Simulation summary

Compound	Space group	Case	Method	Remark	Result
Li2TlAsS4	I-42m	-	DFT-PBEsol	-	elastic constant C33 33.49 GPa; elastic constant C44 11.74 GPa; ν_VRH 0.300; polycrystalline longitudinal sound velocity 3.512 km s⁻¹; transverse acoustic velocity v_T in polycrystalline form 1.877 km s⁻¹; Debye characteristic temperature from elastic data 223.9 K
Ti2SO2	C2	-	DFT (LDA)	doubtful: it includes the strain energy of another functional's geometry	ΔE_mix vs. Immm Ti2O3 and Immm Ti2S3 205.2 meV/atom
dimanganese boride (Mn2B)	I4/mcm	+2% equibiaxial strain in (100)	HSEsol	-	N(E) within ~0.2 eV of E_F 0.486 states/eV per atom; strain energy 13.49 meV/atom; average in-plane stress (tensile positive) 12.81 GPa
ZnHg2Te3	I212121	-	PET-OMat-S (machine-learned potential)	-	average volume per atom 30.6 Å^3/atom
ScNi5	F-43m	+1.6% (111) biaxial strain, out-of-plane dimension fixed	PET-OMAD-S (machine-learned potential)	-	min. optical phonon freq. at Γ (imag. as negative) 97.79 cm⁻¹
Nb6IrNi	Pm-3	-	SCAN	-	enthalpy of formation -0.30 eV per atom
SrYAuSeTe2	Cmcm	-	HLE16	-	direction-averaged hole mass m_h (harmonic mean) 0.488 m0
InB3N2Sb2	P-4m2	-	PET-MAD-S 1.6 (machine-learned potential)	-	average volume per atom 14.2 Å^3/atom
GaAlNP	Cc	-	TM	doubtful	direction-averaged hole mass m_h (harmonic mean) 0.415 m0
ilmenite-type sodium manganese trichloride	-	-	r²SCAN+rVV10	-	net magnetization 1.00 Bohr magnetons per atom
RbKMgGeO4	I-4	-	DFT-PBEsol	-	electron effective mass 0.39 m0
Cd4Bi2O	I4/mmm	-	r²SCAN+rVV10	-	average volume per atom 23.3 Å^3/atom
LaY2NC2	P-3m1	-	DFT (r2SCAN)	-	enthalpy of formation -0.54 eV per atom
AgSe	C2/m	-	r²SCAN-L	-	average volume per atom 22.4 Å^3/atom
Ca4TeSeF4	Cmmm	+3% biaxial strain in the (001) plane	DFT (r2SCAN)	-	strain energy 10.46 meV/atom; average in-plane stress (tensile positive) 2.893 GPa
Sn3Te	P4/mmm	-	DFT-PBEsol	-	300 K lattice-scattering resistivity in the basal plane 19.07 μΩ-cm; c-axis resistivity due to electron-phonon scattering at 300 K 15.23 μΩ-cm; λ_e-ph 0.677; electron mean free path at 300 K 8.256 nm